Simulation summary

Calculations on rock-salt HgSe (space group Fm-3m) (at 6 GPa) with rSCAN yield a calculated E_g of 0.00 eV. In the lab, HgSe (F-43m) at ambient pressure shows a band gap of 0.0 eV (zero-gap material).

Calculations on BaGe₃Te₄ (space group Pm) (+0.75% isotropic strain within the (100) plane) with DFT (LDA) yield a hole conductivity effective mass (directional harmonic mean) of 0.559 m0.

Calculations on CrFCl₂ (space group Immm) (+1% isotropic strain within the (001) plane) with r²SCAN+rVV10 yield a volume of 18.8 Å^3/atom.

With TASK, we obtain for C₄H₄As₈ (space group P2₁/c) (remark: doubtful) a calculated minimum direct band gap of 0.835 eV.

Calculations on HoCo₃Cu₂ (space group P6/mmm) with BEEF-vdW yield a DOS within ~0.2 eV of E_F of 1.403 states/eV per atom, a spin polarization near the Fermi level of -77.03 % and a largest local spin magnetic moment μ_spin of 3.486 μ_B.

With rev-vdW-DF2, we obtain for SiCl₃ (space group R-3) (remark: doubtful) an electron effective mass m* of 1.48 m0.

With DFT (r2SCAN), we obtain for CaAuBi (space group P6₃mc) (+1.5% isotropic strain within the (0001) plane) a DOS within ~0.2 eV of E_F of 0.093 states/eV per atom, an energy relative to the unstrained structure of 4.850 meV per atom and an average in-plane stress (tensile positive) of 1.938 GPa.

Calculations on BeHgSi₂As₄ (space group I-4) with DFT (r2SCAN) yield a density ρ of 5.483 g/cm³, an average nearest-neighbor distance of 2.357 Å, a length of lattice vector a of 5.593 Å, a unit-cell edge length c of 10.95 Å and a Hg-site bond length averaged over the 4 nearest neighbours of 2.590 Å.